Relaxed structures from a DFT study of the reaction O-CrO2Cl* + H2O → O-CrO2(OH)* + HCl (co-reactant's ligand exchange; following O-H* + CrO2Cl2 → O-CrO2Cl* + HCl; the grafted Cr is bonded to one O of the surface) on α-cristobalite SiO2(101) with 4.9 single silanols per nm²

They can include metastable forms and reference structures, such as a clean host or a free molecule. Learned potentials proposed many of the starting structures, and made any amorphous part.

A slab (CrH16O67Si32), relaxed in r2SCAN+rVV10 with the first 40 atoms held:
116
Lattice="12.8567 0 0 -2.0524 12.6918 0 0 0 27.5" pbc="T T F"
H 7.08 2.814 6
H 3.353 5.987 6
H -0.375 9.16 6
H 8.755 12.333 6
H 1.73 0.184 6.474
H 10.859 3.357 6.474
H 7.132 6.53 6.474
H 3.405 9.703 6.474
O 5.86 1.102 7.332
O 2.133 4.275 7.332
O 11.262 7.448 7.332
O 7.535 10.621 7.332
Si 6.589 2.542 7.355
Si 2.862 5.715 7.355
Si -0.866 8.888 7.355
Si 8.264 12.061 7.355
Si 2.254 0.295 7.843
O 9.267 0.518 7.773
Si 11.383 3.467 7.843
O 5.539 3.691 7.773
Si 7.656 6.64 7.843
O 1.812 6.864 7.773
Si 3.929 9.813 7.843
O 10.941 10.037 7.773
O 0 2.816 7.898
O 9.129 5.989 7.898
O 5.402 9.162 7.898
O 1.675 12.335 7.898
Si 5.232 0.017 8.345
O 2.383 1.84 8.29
Si 1.505 3.19 8.345
O 11.512 5.013 8.29
Si 10.634 6.363 8.345
O 7.785 8.186 8.29
Si 6.907 9.536 8.345
O 4.058 11.358 8.29
O 7.806 2.577 8.414
O 4.078 5.75 8.414
O 0.351 8.923 8.414
O 9.481 12.096 8.414
Si 9.111 1.723 8.843
Si 5.378 4.891 8.848
Si 10.771 11.235 8.849
O 10.408 2.681 8.862
O 6.677 5.851 8.863
Si 1.651 8.065 8.859
O 2.953 9.022 8.863
O -0.774 12.183 8.867
O 1.54 3.832 9.824
O 10.678 7.026 9.812
O 6.909 10.166 9.831
O 5.249 0.612 9.853
O 8.95 1.15 10.341
O 5.203 4.288 10.337
O 10.474 10.659 10.325
O 1.49 7.491 10.363
O 0.162 2.121 11.244
O 9.194 5.372 11.187
Si 10.001 6.773 11.247
Si 4.613 0.389 11.322
Si 0.899 3.562 11.276
O 5.464 8.574 11.346
Si 6.287 9.969 11.3
O 1.785 11.668 11.356
O -0.148 4.742 11.621
O 8.984 7.975 11.589
O 5.311 11.21 11.644
O 3.62 1.615 11.663
Si 9.479 1.414 11.848
O -0.342 10.14 11.848
Si 11.054 10.812 11.828
Si 5.71 4.516 11.858
Si 1.937 7.692 11.911
O 10.924 0.757 12.102
O 7.184 3.908 12.1
O 9.616 2.983 12.186
O 5.822 6.094 12.181
O 3.418 7.094 12.181
O -1.634 12.366 12.231
Si 8.725 4.321 12.332
O 2.026 9.248 12.318
Si 12.484 1.072 12.367
O 2.067 3.605 12.395
O 11.158 6.753 12.376
Si 4.97 7.443 12.394
O 7.471 9.981 12.395
Si 1.118 10.586 12.373
O 5.781 0.419 12.456
Si -0.385 5.885 12.747
O 8.396 0.713 12.816
Si 3.394 2.768 12.783
O 4.673 3.758 12.837
O 0.894 6.868 12.833
Si 8.763 9.081 12.753
O 10.059 10.041 12.849
Si 5.126 12.362 12.761
O -0.151 1.729 13.838
O 8.941 4.999 13.797
O 0.903 11.205 13.84
O 5.223 7.975 13.929
O 8.363 8.337 14.146
H 0.727 1.623 14.226
O 3.052 2.131 14.237
H 9.84 4.946 14.152
O -0.76 5.188 14.171
H 6.153 8.07 14.195
O 5.098 11.666 14.235
H 8.767 7.481 14.328
H -0.331 4.354 14.389
H 1.608 11.427 14.463
H 3.682 1.544 14.665
H 4.109 8.91 14.82
O 3.436 9.604 15.051
Cr 4.065 11.133 15.514
O 2.828 12.11 15.68
O 4.905 11.052 16.827

A slab (CrH16O67Si32), relaxed in r2SCAN+rVV10 with the first 40 atoms held:
116
Lattice="12.8567 0 0 -2.0524 12.6918 0 0 0 27.5" pbc="T T F"
H 7.08 2.814 6
H 3.353 5.987 6
H -0.375 9.16 6
H 8.755 12.333 6
H 1.73 0.184 6.474
H 10.859 3.357 6.474
H 7.132 6.53 6.474
H 3.405 9.703 6.474
O 5.86 1.102 7.332
O 2.133 4.275 7.332
O 11.262 7.448 7.332
O 7.535 10.621 7.332
Si 6.589 2.542 7.355
Si 2.862 5.715 7.355
Si -0.866 8.888 7.355
Si 8.264 12.061 7.355
Si 2.254 0.295 7.843
O 9.267 0.518 7.773
Si 11.383 3.467 7.843
O 5.539 3.691 7.773
Si 7.656 6.64 7.843
O 1.812 6.864 7.773
Si 3.929 9.813 7.843
O 10.941 10.037 7.773
O 0 2.816 7.898
O 9.129 5.989 7.898
O 5.402 9.162 7.898
O 1.675 12.335 7.898
Si 5.232 0.017 8.345
O 2.383 1.84 8.29
Si 1.505 3.19 8.345
O 11.512 5.013 8.29
Si 10.634 6.363 8.345
O 7.785 8.186 8.29
Si 6.907 9.536 8.345
O 4.058 11.358 8.29
O 7.806 2.577 8.414
O 4.078 5.75 8.414
O 0.351 8.923 8.414
O 9.481 12.096 8.414
Si 9.109 1.723 8.848
Si 1.642 8.063 8.849
Si 10.779 11.239 8.848
O 10.409 2.679 8.861
Si 5.377 4.892 8.858
O 6.679 5.849 8.862
O 2.953 9.012 8.868
O -0.772 12.19 8.865
O 5.275 0.618 9.847
O 1.546 3.84 9.817
O 10.672 7.023 9.815
O 6.912 10.123 9.851
O 1.365 7.487 10.329
O 10.564 10.668 10.343
O 8.951 1.159 10.351
O 5.201 4.321 10.359
O 0.164 2.11 11.212
O 9.218 5.346 11.195
Si 4.645 0.36 11.309
Si 0.903 3.549 11.262
Si 10.021 6.748 11.256
Si 6.303 9.913 11.33
O 1.82 11.63 11.295
O 5.509 8.515 11.424
O 3.617 1.558 11.648
O -0.155 4.715 11.619
O 9.004 7.946 11.63
O 5.323 11.153 11.664
Si 1.928 7.611 11.839
Si 9.47 1.397 11.868
Si 5.689 4.515 11.895
O 3.395 6.954 11.877
Si -1.737 10.847 11.852
O -0.276 10.186 11.99
O 10.93 0.759 12.105
O 7.174 3.915 12.107
O 9.588 2.963 12.242
Si 8.713 4.316 12.348
O 5.779 6.07 12.312
O 2.073 9.16 12.29
O -1.604 12.401 12.265
O 5.801 0.379 12.446
Si 12.483 1.096 12.364
O 2.074 3.581 12.375
O 11.185 6.74 12.376
Si 4.856 7.398 12.412
O 7.506 9.957 12.419
Si 1.254 10.547 12.358
O 8.403 0.658 12.824
Si 3.382 2.713 12.762
O 4.666 3.689 12.84
Si -0.373 5.851 12.752
O 0.919 6.82 12.83
Si 8.829 9.091 12.752
O 10.102 10.069 12.839
Si 5.129 12.304 12.783
O -0.152 1.798 13.816
O 8.923 5.037 13.797
O 1.411 11.236 13.826
O 4.658 7.92 13.915
H 0.746 1.748 14.174
O 3 2.032 14.191
H 9.815 4.975 14.167
O -0.75 5.152 14.173
O 8.577 8.393 14.216
H 8.665 7.433 14.271
O 5.028 11.612 14.258
H 3.458 1.221 14.433
H -0.386 4.278 14.35
H 5.308 8.403 14.451
H 1.663 10.672 14.56
H 7.272 9.06 15.051
O 7.555 11.819 15.247
O 6.409 9.385 15.419
Cr 6.182 11.116 15.481
O 5.614 11.498 16.886

A slab (CrH16O67Si32), relaxed in r2SCAN+rVV10 with the first 40 atoms held:
116
Lattice="12.8567 0 0 -2.0524 12.6918 0 0 0 27.5" pbc="T T F"
H 7.08 2.814 6
H 3.353 5.987 6
H -0.375 9.16 6
H 8.755 12.333 6
H 1.73 0.184 6.474
H 10.859 3.357 6.474
H 7.132 6.53 6.474
H 3.405 9.703 6.474
O 5.86 1.102 7.332
O 2.133 4.275 7.332
O 11.262 7.448 7.332
O 7.535 10.621 7.332
Si 6.589 2.542 7.355
Si 2.862 5.715 7.355
Si -0.866 8.888 7.355
Si 8.264 12.061 7.355
Si 2.254 0.294 7.843
O 9.266 0.518 7.774
Si 11.383 3.467 7.843
O 5.539 3.691 7.774
Si 7.656 6.64 7.843
O 1.812 6.864 7.774
Si 3.929 9.813 7.843
O 10.942 10.037 7.774
O 0 2.816 7.898
O 9.129 5.989 7.898
O 5.402 9.162 7.898
O 1.675 12.335 7.898
Si 5.232 0.017 8.345
O 2.383 1.84 8.29
Si 1.505 3.19 8.345
O 11.512 5.013 8.29
Si 10.634 6.363 8.345
O 7.785 8.186 8.29
Si 6.907 9.536 8.345
O 4.058 11.358 8.29
O 7.806 2.577 8.414
O 4.078 5.75 8.414
O 0.351 8.923 8.414
O 9.48 12.096 8.414
Si 9.109 1.721 8.848
Si 10.776 11.237 8.85
O 10.408 2.678 8.864
Si 5.379 4.892 8.853
O 6.679 5.849 8.863
Si 1.649 8.065 8.853
O 2.952 9.021 8.865
O -0.774 12.189 8.866
O 5.235 0.641 9.834
O 1.538 3.837 9.82
O 10.671 7.018 9.816
O 6.908 10.171 9.831
O 5.207 4.301 10.347
O 1.452 7.489 10.35
O 10.541 10.657 10.336
O 8.948 1.146 10.351
O 0.144 2.139 11.243
O 9.208 5.358 11.212
Si 4.597 0.42 11.298
Si 0.889 3.576 11.269
Si 10.002 6.768 11.255
O 5.484 8.539 11.312
Si 6.285 9.941 11.3
O 1.765 11.694 11.319
O -0.157 4.76 11.607
O 8.987 7.97 11.601
O 3.595 1.632 11.652
O 5.29 11.165 11.666
Si 9.466 1.389 11.866
Si 5.7 4.527 11.875
Si 1.947 7.669 11.882
Si 11.081 10.832 11.852
O -0.31 10.176 11.981
O 10.924 0.757 12.126
O 7.173 3.911 12.123
O 3.419 7.048 12.085
O 9.581 2.956 12.224
O 5.82 6.096 12.223
O -1.622 12.392 12.243
O 2.06 9.229 12.293
O 5.798 0.463 12.386
Si 12.482 1.092 12.374
O 2.05 3.625 12.392
Si 8.715 4.312 12.353
O 11.162 6.766 12.382
Si 4.951 7.448 12.395
O 7.472 9.969 12.396
Si 1.202 10.594 12.369
Si -0.38 5.895 12.742
Si 5.088 12.343 12.744
O 8.405 0.642 12.836
Si 3.372 2.778 12.783
O 4.658 3.757 12.842
O 0.901 6.875 12.831
Si 8.774 9.084 12.76
O 10.059 10.063 12.843
O -0.14 1.753 13.843
O 8.944 4.99 13.819
O 1.324 11.284 13.83
O 5.073 8.036 13.897
H 9.857 4.968 14.142
H 0.765 1.707 14.183
O 3.01 2.131 14.224
O -0.752 5.191 14.165
H 5.957 8.212 14.24
O 8.436 8.362 14.177
O 4.89 11.677 14.233
H 8.738 7.456 14.299
H -0.316 4.359 14.378
H 1.517 10.749 14.606
H 3.66 1.558 14.656
O 5.203 0.661 15.418
Cr 4.012 12.063 15.671
O 3.096 10.858 16.077
H 7.483 0.575 17.042
O 5.127 12.351 16.976

A slab (CrH16O67Si32), relaxed in r2SCAN+rVV10 with the first 40 atoms held:
116
Lattice="12.8567 0 0 -2.0524 12.6918 0 0 0 27.5" pbc="T T F"
H 7.08 2.814 6
H 3.353 5.987 6
H -0.375 9.16 6
H 8.755 12.333 6
H 1.73 0.184 6.474
H 10.859 3.357 6.474
H 7.132 6.53 6.474
H 3.405 9.703 6.474
O 5.86 1.102 7.332
O 2.133 4.275 7.332
O 11.262 7.448 7.332
O 7.535 10.621 7.332
Si 6.589 2.542 7.355
Si 2.862 5.715 7.355
Si -0.866 8.888 7.355
Si 8.264 12.061 7.355
Si 2.254 0.294 7.843
O 9.266 0.518 7.774
Si 11.383 3.467 7.843
O 5.539 3.691 7.774
Si 7.656 6.64 7.843
O 1.812 6.864 7.774
Si 3.929 9.813 7.843
O 10.942 10.037 7.774
O 0 2.816 7.898
O 9.129 5.989 7.898
O 5.402 9.162 7.898
O 1.675 12.335 7.898
Si 5.232 0.017 8.345
O 2.383 1.84 8.29
Si 1.505 3.19 8.345
O 11.512 5.013 8.29
Si 10.634 6.363 8.345
O 7.785 8.186 8.29
Si 6.907 9.536 8.345
O 4.058 11.358 8.29
O 7.806 2.577 8.414
O 4.078 5.75 8.414
O 0.351 8.923 8.414
O 9.48 12.096 8.414
Si 9.11 1.723 8.846
Si 10.777 11.239 8.849
O 10.409 2.68 8.862
Si 5.377 4.892 8.854
O 6.679 5.848 8.864
Si 1.645 8.064 8.85
O 2.953 9.014 8.868
O -0.772 12.189 8.865
O 1.549 3.832 9.821
O 10.659 7.018 9.819
O 6.92 10.151 9.838
O 5.274 0.604 9.853
O 8.946 1.155 10.344
O 1.392 7.493 10.339
O 10.552 10.669 10.342
O 5.19 4.314 10.352
O 0.163 2.09 11.206
O 9.218 5.326 11.197
Si 4.641 0.337 11.313
Si 0.902 3.529 11.262
Si 10.013 6.734 11.264
O 5.484 8.497 11.284
Si 6.285 9.905 11.3
O 1.794 11.616 11.288
O 3.621 1.544 11.649
O -0.155 4.695 11.615
O 8.99 7.917 11.66
O 5.293 11.125 11.662
Si 9.455 1.38 11.864
Si 5.682 4.497 11.885
Si 1.92 7.619 11.861
Si 11.089 10.836 11.86
O 3.395 6.979 11.959
O -0.306 10.169 11.995
O 10.918 0.746 12.095
O 7.166 3.899 12.095
O 9.578 2.945 12.248
Si 8.706 4.298 12.346
O 5.773 6.056 12.302
Si 4.903 7.417 12.342
O 2.043 9.164 12.331
O -1.622 12.387 12.283
Si 12.468 1.085 12.361
O 2.069 3.557 12.381
O 11.185 6.718 12.377
O 7.468 9.918 12.403
Si 1.218 10.552 12.364
O 5.781 0.335 12.465
O 8.379 0.641 12.802
Si 3.382 2.694 12.764
O 4.658 3.686 12.839
Si -0.376 5.827 12.752
O 0.914 6.803 12.833
Si 8.791 9.073 12.773
O 10.063 10.059 12.836
Si 5.119 12.267 12.799
O -0.173 1.808 13.807
O 8.895 5.015 13.8
O 5.011 8.155 13.775
O 1.359 11.275 13.817
H 0.715 1.736 14.183
O 3.021 2.015 14.199
H 9.783 4.96 14.178
O -0.734 5.117 14.171
O 8.538 8.404 14.244
H -0.428 4.211 14.299
H 8.605 7.443 14.303
O 5.064 11.593 14.276
H 3.474 1.197 14.426
H 4.94 7.688 14.608
H 1.549 10.725 14.579
O 7.654 11.876 15.037
H 7.205 9.148 15.209
Cr 6.294 11.26 15.5
O 6.497 9.562 15.756
O 5.835 11.902 16.851
